## the reaction SiH3Cl* → SiH3* + Cl* on Co/Si-terminated CoSi(100) precovered with 0.6 iPr-dad per nm², 1.56 nm² cell, iPr-dad: 1,4-diisopropyl-1,4-diazabutadiene
rev-vdW-DF2 results
r(Si···Cl) of the scissile bond in the transition structure: 2.63 Å
modulus of the imaginary harmonic frequency of the transition structure on a rigid slab: 77 cm-1
q_ads(TS), net Bader charge: -0.41 e
zero-point energy contribution to the forward activation barrier: -0.02 eV